First-principles data

When a Si3≡Si• dangling bond near the Al2O3/Si(001) interface (0.5 Å into the Si from interface 2, the lower (001) face of Si against Al2O3, total charge +1, reaction: Si-H + H on an anion → bare Si + H2) is calculated with HISS (remark: one path at one site in one model; the same calculation in HSE06 missed its lab check), the initial-state energy relative to the isolated neutral dangling bond, gas-phase H2 and a hole at the Si valence-band maximum is -2.07 eV, the transition-state energy relative to the isolated neutral dangling bond, gas-phase H2 and a hole at the Si valence-band maximum is 0.10 eV and the final-state energy EFS measured from the separated neutral dangling bond, gas-phase H2 and hole at the top of the Si valence band is -0.24 eV.
When single Cd atom on freestanding 1T-PtSe2 monolayer with one Se vacancy in the top Se layer is calculated with r2SCAN+rVV10 (remark: this method missed its lab check), the binding energy at the most stable site, relative to the free atom (positive = bound) is 1.54 eV, the transition-state energy for penetration relative to the free atom is 0.44 eV, the relative energy of the deepest site (zero: Cd atom in its bulk) is -0.21 eV, the formation energy of the pass-through transition state, referenced to bulk Cd is 1.77 eV, the ΔE_min (ref. adatom on pristine sheet) is -1.25 eV and the transition-state energy for passing through the sheet, relative to an adatom on the pristine sheet is 0.73 eV.
When monoclinic (P21/c) Hf0.5Zr0.5O2 with La on 6.25% of the cation sites and compensating vacancies on 1.56% of the O sites (clamped to the polar phase's (001) plane at 0% biaxial strain, in its own lowest orientation, one quasi-random Hf15Zr15La2O63 cell) is calculated with r2SCAN+rVV10, the V per cation is 34.92 Å³ and the (σxx + σyy)/2 with z along the plane normal, tensile positive is -0.8 GPa.
We ran PBEsol on r2SCAN+rVV10 geometries on perovskite-phase CdZrO3 (fully relaxed, R3c, pseudocubic setting, a ≤ b ≤ c) (remark: this method missed its lab check) and found that its aa component of the electronic dielectric tensor is 5.24, its optical dielectric constant along the b axis is 5.24 and its high-frequency dielectric constant along c is 5.24.
When a F–vacancy defect pair (FO–VHf) in ordered Hf0.5Zr0.5O2 (Pc, no. 7) (polar orthorhombic polymorph, (001) planes occupied alternately by hafnium and zirconium, defect of net charge -3 at the oxygen position 2.04 to 2.13 Å from 2 Hf and 2.17 Å from 1 Zr) is calculated with r²SCAN (remark: such values missed their lab check), the ΔEB(O 1s) w.r.t. perfect bulk (initial-state approx., 1 atom, 2.3 Å from defect center) is -0.99 eV, the ΔEB(O 1s) w.r.t. perfect bulk (initial-state approx., 1 atom, 2.6 Å from defect center) is -0.91 eV, the oxygen 1s initial-state core-level shift (CLS) in binding energy with respect to the pristine crystal, for the one atom with the lower value among 2 inequivalent types 2.8 Å from the center of the defect is -1.10 eV, the initial-state O 1s core-level binding energy shift relative to the pristine crystal for an atom 2.8 Å from the defect center (higher value of 2 inequivalent site types at that distance) is -0.94 eV, the ΔEB(O 1s) w.r.t. perfect bulk (initial-state approx., 1 atom, 2.9 Å from defect center) is -0.39 eV and the initial-state O 1s core-level binding energy shift relative to pristine bulk for an atom 3.1 Å from the defect center (3rd highest value among 3 inequivalent site types at that distance) is -1.12 eV.
We ran PW6B95-D3(BJ)//ωB97X-D3(BJ) on an intermediate of the gas-phase ligand exchange Ni(EtCp)2 + AlH3 → NiH(EtCp) + AlH2(EtCp) (triplet PES, product bonds already made and reactant bonds still in place) (remark: not checked against measurements) and found that its relative enthalpy at 298 K (vs. separated reactants) is -69.1 kJ mol⁻¹.
When the adsorbed product of the step N-H* + MgCp2 → N-Mg(C5H5)* + CpH on β-Si3N4(0001) slab terminated by 6.0 NH2 and 6.0 NH per square nanometer of surface (at a coverage of 0.67/nm²) is calculated with r2SCAN on r2SCAN+rVV10 geometries (remark: the product may have lower forms), the adsorption-induced vacuum level shift ΔE_vac (relative to the surface without adsorbate) is 0.76 eV.
When P-4m2 Si3Ge containing P_Ge substitutional defects at 1.9×10²⁰ cm⁻³ (1.56% of all Ge sites) (atomically ordered alloy, neutral dopants on a regular lattice, r2SCAN cell of the dopant-free crystal, SOC off) is calculated with r²SCAN (remark: not checked against measurements), the VBM shift upon doping, with host-core alignment is -0.011 eV, the spectral weight retained by the valence band edge is 98 %, the P share of the VB edge is 0.2 %, the CBM shift upon doping, with host-core alignment is -0.032 eV, the fraction of spectral weight preserved at the conduction band edge is 98 % and the P contribution to the conduction band minimum is 1.6 %.
We ran rev-vdW-DF2 on splitting of CHNH2* into NH2* + CH* on the mixed cobalt/silicon-terminated CoSi2(110) surface (remark: not checked against measurements) and found that its ΔEr (each adsorbed species calculated separately) is -0.76 eV.
When Sc-substituted wurtzite GaN (33.3% cation-site substitution) ((0001) film, equibiaxial strain 0%, one SQS realization, cell contents Ga32Sc16N48) is calculated with GGA-PBEsol (remark: not checked against measurements), the static relative permittivity εr normal to c at constant strain is 11.26 and the low-frequency dielectric constant for E ∥ c, clamped cell is 13.89.
We ran r²SCAN on a substrate-free layer, 0.69 nm thick, parallel to the (100) plane of NbAs (I41md, no. 109) (slab of 4 atomic layers, ordered H adlayer (2.4 atoms/nm²) on the top surface) and found that its optimized spacing between layers 1 and 2, counted from the top surface is 1.630 Å, its optimized spacing between layers 2 and 3, counted from the top surface is 1.819 Å and its optimized spacing between layers 3 and 4, counted from the top surface is 1.634 Å.
We ran PBE0-D3(BJ)/SMD//B3LYP-D4 with 12 explicit outer waters on [TaO(OH)3(H2O)2](aq) + HNO2(aq) = [Ta(NO2)(OH)4(H2O)](aq) + H2O (ligand, in any protonation state: nitrite) (remark: not checked against measurements, and ωB97M-V/SMD's mean absolute error on binding constants is 1.8 log units) and found that its decadic logarithm of Keq at 25 °C is 3.1.
When Hf0.5Zr0.5O2 in the monoclinic P21/c structure, Si content 6.25% of cation sites, uncompensated oxygen-vacancy content 1.56% of oxygen sites (zero pressure, one Hf15Zr15Si2O63 SQS) is calculated with HSE06 (remark: not checked against measurements), the shortest lattice parameter of the pseudocubic cell is 5.111 Å, the intermediate pseudocubic lattice parameter is 5.133 Å and the longest cell edge in the pseudocubic setting is 5.345 Å.
When the reaction 5/2 [Al(N(CH3)2)3]2(g) + TaBr5(g) → Ta(s) + 5 Al(N(CH3)2)2Br(g) + 5 CH3NCH2(g) + 5/2 H2(g) is calculated with rev-vdW-DF2 (remark: this method missed its lab check, putting depositions too far uphill), the reaction energy without zero-point or thermal corrections is 10.30 eV, the ΔG_rxn (200 °C, each gas at 1 bar) is 1.81 eV, the ΔG_rxn (300 °C, each gas at 1 bar) is 0.26 eV and the ΔG_rxn (400 °C, each gas at 1 bar) is -1.29 eV.
We ran r2SCAN+rVV10 on a Pca2_1 HfO2 (110) slab in vacuum (8 cation layers) (top and bottom surfaces each losing 2 O per 36 Å² cell and gaining 2 F per O lost, polar direction c) (remark: not checked against measurements) and found that its avg. bond length of surface O (CN = 3) is 2.07 Å and its mean net Bader charge of surface O coordinated to 3 metal atoms is -1.30 e.
When an In atom (bonded to 7 O at 2.05 to 2.55 Å) in amorphous 4:1:1 indium-gallium-zinc oxide (defect-free, melt-quenched sample 3) is calculated with r2SCAN with semicore states (remark: such values missed their lab check, which had only other elements; a learned potential made the glass), the C_Q(¹¹⁵In) is -340 MHz.
When the reaction O-H* + SiH3(NSi2H6) → O-SiH2(NSi2H6)* + H2 on a-SiO2 with a surface OH coverage of 4.1 per nm² (1.45 nm² surface unit cell) is calculated with rev-vdW-DF2//r2SCAN+rVV10 (remark: not checked against measurements; one patch of a glass that a learned potential made; the slab has a lower form), the final-state energy with products adsorbed, relative to reactants at infinite separation is -1.34 eV, the ΔE_rxn (separated reactants → separated products) is -1.29 eV and the by-product desorption energy is 0.06 eV.
When an O atom (bonded to 1 In and 3 Zn at 1.95 to 2.20 Å) in amorphous indium-zinc oxide (1:1 In:Zn) (defect-free, melt-quenched sample 2) is calculated with HSE06 on r2SCAN geometries (remark: such values missed their lab check; a learned potential made the glass; the sign means little, as η is near 1), the NQCC C_Q for ¹⁷O is -1.51 MHz.
We ran CCSD(T)//ωB97X-D3(BJ) on the gas-phase dissociative ionization e⁻ + Co(C2H4) → Co⁺ + C2H4 + 2 e⁻ (remark: not checked against measurements; a ground state's spin is unsure) and found that its thermochemical reaction threshold ΔE(0 K) is 8.39 eV.
When tetragonal (P42/nmc) Hf0.5Zr0.5O2 with Ga on 12.5% of the cation sites and compensating vacancies on 3.12% of the O sites (stress-free, one quasi-random Hf14Zr14Ga4O62 cell) is calculated with r2SCAN+rVV10 (remark: the tetragonal cell is distorted, and is tetragonal only on average), the effective coordination number of Ga is 4.3, the mean bond length around Ga is 1.905 Å, the effective coordination number of Hf is 6.5, the mean bond length around Hf is 2.125 Å, the effective coordination number of Zr is 6.8 and the mean bond length around Zr is 2.151 Å.
We ran PW6B95-D3(BJ)//ωB97X-D3(BJ) on the gas-phase abstraction MoO2Br2 + H → MoO2Br + HBr (remark: the same calculation in ωB97M-V missed its lab check on transition metals' reaction enthalpies) and found that its heat of reaction ΔH at 298 K is -13.1 kJ mol⁻¹.
When an O atom (bonded to 1 In, 1 Ga and 1 Zn; 3.58 Å from the defect) at an O vacancy holding one H (charge -1; as H on metal; the missing O was bonded to 2 In, 1 Ga and 1 Zn; nearest metals Ga at 1.8 Å, In at 1.9 Å, Zn at 2.6 Å, In at 3.0 Å and Ga at 3.6 Å) in amorphous 1:3:2 indium-gallium-zinc oxide is calculated with LAK on r2SCAN geometries (remark: such values missed their lab check; a learned potential made the glass; it may ionize in a larger cell; metals trap two of the electrons, and in HSE06 such forms are almost never as stable as charge +1), the NQCC C_Q for ¹⁷O is 4.85 MHz.
We ran ωB97X-D3(BJ) on the transition state for HfI4 + Si(OH)(OSiH3)3 → Hf(OH)I3 + SiI(OSiH3)3 in the gas phase (singlet path; second reactant: a molecular model of a lone silanol; surface modeled: silica) (remark: another of the model's groups binds in the highest saddle, which may lie too low) and found that its magnitude of the imaginary vibrational frequency is 87 cm-1, its internuclear distance R(Hf–O) of the additional bond between the two reactant fragments is 2.25 Å, its MBO(Hf–O) for the additional bond between reactants 1 and 2 is 0.36 and its net charge of the first reactant fragment from Hirshfeld population analysis is -0.07 e.
We ran r²SCAN on Rh on Ru's site at the top of the slip by 1/3[-12-10] on (10-10) in Ru (P63/mmc) and found that its Q_Bader(Rh), site nearest the fault plane is -0.22 e, its nearest-neighbor distance of Rh on the site nearest the fault plane is 2.577 Å, its net atomic charge of Rh from Bader analysis, far from the fault is -0.23 e, its Rh nearest-neighbour distance far from the fault plane is 2.651 Å and its defect relaxation volume away from the fault, in the bulk-like region is 0.2 Å³.
We ran HSE06 on a Si dangling bond (backed by three C) near the interface of SiO2 on the polar faces of 4H-SiC (0.8 Å into the 4H-SiC from interface 1, the Si face, (0001), of 4H-SiC against SiO2, total charge 0, reaction: Si• + HCl → Si-Cl + H) (remark: one path at one site in one model; the released atom ends up bonded, not free; an end point may not be fully relaxed; not checked against measurements) and found that its energy of the transition state relative to the final state is 2.42 eV.
When the gas-phase reaction AuCl(OH2) → AuCl + H2O is calculated with PBE0-D3(BJ), the Au-L bond length in the reactant (L = leaving ligand, bound through O) is 2.131 Å, the cumulative Wiberg-Mayer bond order of the leaving ligand to the remaining fragment is 0.25, the relaxed bond stiffness (inverse compliance) of the bond being cleaved is 130 N/m, the atoms-in-molecules (AIM) charge on the leaving ligand in the reactant is 0.13 e and the vertical electronic dissociation energy (unrelaxed fragments) is 116 kJ mol⁻¹.
We ran detailed balance with unit sticking on rev-vdW-DF2 on SiF3CH3 on Si-terminated tetragonal WSi2(112) (remark: this method missed its lab check on binding energies) and found that its common logarithm of the desorption rate coefficient k_des in s⁻¹ at 200 °C is 12.9, its common logarithm of the desorption rate coefficient k_des in s⁻¹ at 300 °C is 13.2 and its common logarithm of the desorption rate coefficient k_des in s⁻¹ at 400 °C is 13.4.
We ran transition-state theory on rev-vdW-DF2//r2SCAN+rVV10 on the reaction O-Zr(C5H5)(NMe2)2* + O3 → O-Zr(NMe2)2(C5H5O3)* (oxidant's insertion; following O-H* + ZrCp(NMe2)3 → O-Zr(C5H5)(NMe2)2* + HNMe2; the grafted Zr is bonded to two O of the surface) on hydroxylated monoclinic ZrO2(-111), with 4.5 bridging OH per nm² (1.33 nm² cell) (remark: not checked against measurements; a higher saddle may lie on the way; one determinant describes ozone poorly) and found that its log rate (base 10, s⁻¹ per free site) with the gas at 1 Torr as the initial state, at 200 °C is 1.2, its log rate (base 10, s⁻¹ per free site) with the gas at 1 Torr as the initial state, at 300 °C is 1.3 and its log rate (base 10, s⁻¹ per free site) with the gas at 1 Torr as the initial state, at 400 °C is 1.4.
We ran r²SCAN on a V_O+2H complex in a-InGaZnO4 (avg. over sites) (remark: a learned potential made the glass; not checked against measurements) and found that its metal-to-oxygen transfer barrier for one of two metal-bound H (lowest single hop, giving M–H and OH, charge state 0) is 1.27 eV and its Ea,min of a single metal-to-metal H hop, q = 0 is 0.76 eV.
We ran r²SCAN on Mo (Im-3m) (under a constant hydrostatic pressure of 8 GPa, in tension along [111], other stresses relaxed, stress and strain counted from the hydrostatic state) and found that its strain enthalpy at 15% tensile strain is 219.1 meV atom⁻¹, its strain enthalpy at 17.5% tensile strain is 282.2 meV atom⁻¹, its strain enthalpy at 20% tensile strain is 350.6 meV atom⁻¹, its strain enthalpy at 22.5% tensile strain is 422.8 meV atom⁻¹, its strain enthalpy at 25% tensile strain is 496.9 meV atom⁻¹ and its strain enthalpy at 27.5% tensile strain is 568.4 meV atom⁻¹.
When the surface reaction IrF6(ads) + Al(ads) → IrF5(ads) + AlF(ads) on Ir(111) is calculated with optB88-vdW//rev-vdW-DF2 (remark: the same calculation in rev-vdW-DF2 missed its lab check; the barrier may be too low, as DFT didn't follow the whole path), the ETS − EIS, with the reactants adsorbed separately as the initial state is 0.05 eV.
When the vacancy-mediated jump of one Fe solute atom into an adjacent vacant Cu site in Cu (Fm-3m, no. 225) (2.53 Å hop along (0, 0.5, 0.5) in fractional coordinates) is calculated with PBEsol + a wind-force scattering model (remark: the same calculation in r2SCAN missed its lab check; the functionals differ widely), the electron-wind parameter K = ρZ_wind for I ∥ jump vector, counted negative when the wind drives the atom along the electron flow is -332 μΩ·cm.